Calculated properties

Formula; Space group; Case; Theory; Remark; Result
BiCuO2; P21/m; -; r2SCAN+rVV10; -; "rms vibrational amplitude of Bi in the a direction at 298 K 0.091 Å; RMS atomic displacement (Bi, b axis, 298 K) 0.084 Å; u_rms of Bi along c at 298 K 0.095 Å; rms vibrational amplitude of Cu in the a direction at 298 K 0.087 Å; RMS atomic displacement (Cu, b axis, 298 K) 0.116 Å; u_rms of Cu along c at 298 K 0.105 Å"
wurtz-stannite Cu2MgSiS4; -; Va_Si^0 center, silicon-rich environment; DFT-r2SCAN; ends as Cu on Si's site beside a vacancy of Cu; defect formation enthalpy ΔH_f 3.7 eV